Crystal  Space group  Case  Functional  Remark  Result
dinickel boride  No. 140  -  r2SCAN meta-GGA  not checked against measurements  squared Drude plasma energy (along a) 22.1 eV²; squared Drude plasma energy (along c) 33.2 eV²
Hf<sub>2</sub>Si<sub>2</sub>O<sub>5</sub>N<sub>2</sub> (amorphous)  -  reaction Hf-N + NH3 → Hf-NH2 + H-N of one molecule with one Hf-N bond, at one 2.06 Å Hf–N bond selected for a low transition-state energy, attacked Hf coordinated by 3 O and 2 N, leaving N by 4 Hf at 94°, 103° and 136° to that bond  r²SCAN+rVV10  this method missed its lab check on reaction energies; a learned potential made the glass; other bonds change too; the search is unsure in glasses with a metal; the attacked bond doesn't fully break  free energy of reaction (each gas at 1 bar, 25 °C) -0.19 eV; free energy of reaction (each gas at 1 bar, 400 °C) 0.44 eV; free energy of reaction (each gas at 1 bar, 900 °C) 1.23 eV